First-principles data

SevenNet-l3i5 (machine-learned potential) predicts that NaLiTa2O6 (R32) has a ΔH$_f$ of -2.66 eV atom⁻¹.
LDA predicts that Ba$_2$FeI$_6$ (Fm$\bar{3}$m) (remark: doubtful) has a ΔH$_f$ of -1.46 eV atom⁻¹.
PBEsol gives ZnCrTe2 (Pmmm) (remark: not the ground state) a ΔH$_f$ of 0.02 eV atom⁻¹.
SevenNet-0 (machine-learned potential) predicts that orthorhombic BaTiO$_3$ has a ΔH$_f$ of -3.14 eV atom⁻¹. As measured, BaTiO3 (P4mm) has a formation enthalpy of -1659.8 kJ/mol (298 K).
LDA predicts that Li$_2$TaSbO$_6$ (C2/m) has a ΔH$_f$ of -2.49 eV atom⁻¹.
r²SCAN gives Ir2RuPtSi8 (Pmm2) a ΔH$_f$ of -0.46 eV atom⁻¹.
vdW-DF-cx predicts that CuSnO$_3$ (R32) (remark: doubtful: it includes the strain energy of another functional's geometry) has a ΔH$_f$ of -1.14 eV atom⁻¹.
PBEsol gives stannite Cu2HgSnSe4 (I-42m) a ΔH$_f$ of -0.26 eV atom⁻¹.
PBEsol predicts that ordered Ga$_{0.25}$Al$_{0.75}$P (Pmm2) has a ΔH$_f$ of -0.24 eV atom⁻¹.
r²SCAN gives Ta3Ni8Al (R3m) a ΔH$_f$ of -0.27 eV atom⁻¹.
PBE+D4 predicts that AlB$_3$N$_4$ (Imm2) (remark: doubtful: it includes the strain energy of another functional's geometry) has a ΔH$_f$ of -0.87 eV atom⁻¹.
revPBE gives In$_2$GaTe$_3$ (P$\bar{3}$m1) a ΔH$_f$ of -0.27 eV atom⁻¹.
r²SCAN gives Ti$_2$TaAlRu$_4$ (P4/mmm) a ΔH$_f$ of -0.83 eV atom⁻¹.
PBEsol gives ZrPtGe (F-43m) a ΔH$_f$ of -1.03 eV atom⁻¹.
r²SCAN predicts that orthorhombic BaPbO$_3$ (remark: doubtful: it includes the strain energy of another functional's geometry) has a ΔH$_f$ of -1.98 eV atom⁻¹.
LAK gives ordered SrTi$_{0.5}$Zr$_{0.5}$S$_3$ (P4/mmm) (remark: doubtful: it includes the strain energy of another functional's geometry) a ΔH$_f$ of -1.82 eV atom⁻¹.